First-principles data

According to PBEsol, the (110) facet of fcc Cu (5.1 Å film) has a nearest-neighbor distance averaged over all atoms of 2.458 angstrom, a slab thickness between the outermost nuclei of 3.603 angstrom and a min. internuclear distance of 2.458 angstrom.
According to PBEsol, the (11-20) surface of ZnSiN2 (P3m1) (6.1 Å film) has a nearest-neighbor distance averaged over all atoms of 1.753 angstrom, a slab thickness between the outermost nuclei of 5.133 angstrom and a min. internuclear distance of 1.638 angstrom.
At the PBEsol level, the (110) facet of CsCl-type HfOs (4.6 Å film) shows a nearest-neighbor distance averaged over all atoms of 2.651 angstrom, a slab thickness between the outermost nuclei of 2.258 angstrom and a min. internuclear distance of 2.651 angstrom.
According to PBE, the (110) facet of Nb₄V₂C₃ (C2/m) (12.0 Å film) has a nearest-neighbor distance averaged over all atoms of 2.085 angstrom, a slab thickness between the outermost nuclei of 11.34 angstrom and a min. internuclear distance of 1.982 angstrom.